B8 BeSe by r2SCAN → bulk modulus 93 GPa; vs experimental value: BeSe (F-43m): bulk modulus = 92.2 GPa
orthorhombic CeRhSb (Pnma, #62) by r2SCAN → bulk modulus 99 GPa
monoclinic Eu5Pt2 (C2/c, #15) by r2SCAN → bulk modulus 36 GPa
hexagonal ThRu3Si2 (P6/mmm, #191) by r²SCAN+rVV10 → bulk modulus 212 GPa
Fe7PdSe16 (R-3) by r2SCAN → bulk modulus 108 GPa
tetragonal HgTl2Sb (P4/mmm, #123) by r²SCAN+rVV10 → bulk modulus 44 GPa
CuAuS (Cmcm) by r2SCAN → bulk modulus 69 GPa
La2Zn5Pb (Cmcm) by r2SCAN → bulk modulus 69 GPa
rhombohedral Ti2Nb2C3N (R-3m, #166) by r2SCAN → bulk modulus 293 GPa
rhombohedral Bi6IrO12 (R-3, #148) by r2SCAN → bulk modulus 76 GPa
monoclinic Al5As3S3 (Cm, #8) by r²SCAN+rVV10 → bulk modulus 56 GPa
triclinic Sr18Co12O35 (P1, #1) by r2SCAN → bulk modulus 100 GPa